formula  space group  system  method  remark  result
La3RuSn  Pm-3m  -  LDA (VWN)  -  density of states within about 0.2 eV of the Fermi level 0.602 states/eV per atom
Mg2CdZnTe4  Cm  -  HSE06  -  calculated smallest direct gap 2.290 eV; hole mass (harmonic mean over directions) 0.402 m_e
Ti2Mn2Pt2AlGe  P-4m2  -  PET-OMat-S (machine-learned potential)  -  bulk modulus 176 GPa
Rh5Cu2  Immm  -  HSE06  -  calculated band gap 0.00 eV
ZrTi2V  P4/mmm  -  PBEsol  -  volume 17.0 Å³/atom
Sr3Au6Zn3AlGa2  F222  biaxial ε_∥ = -1%, (010) plane  PET-OMAD-S (machine-learned potential)  -  volume 20.8 Å³/atom
Zr2B3  Cmcm  uniaxial ε_[001] = +2%, ε_⊥ = 0  r2SCAN  -  density of states within about 0.2 eV of the Fermi level 0.358 states/eV per atom; energy relative to the unstrained cell 6.988 meV/atom; uniaxial stress, positive in tension 9.397 GPa
ZrPd  P4/nmm  -  PBEsol  -  lowest optical phonon at the zone centre (negative if imaginary) 110.8 cm⁻¹
MoCd6  Fm-3m  -  vdW-DF-cx  -  bulk modulus 85 GPa
MgLaAgSi2  I-4m2  -  optB88-vdW  -  density of states within about 0.2 eV of the Fermi level 0.512 states/eV per atom
RuCo2NiIrAl5  Amm2  -  SOGGA  doubtful: it includes the strain energy of another functional's geometry  formation energy -0.69 eV/atom
RbAlS2  Ama2  -  HSE06+BSE  -  median energy of the optical transitions 6.787 eV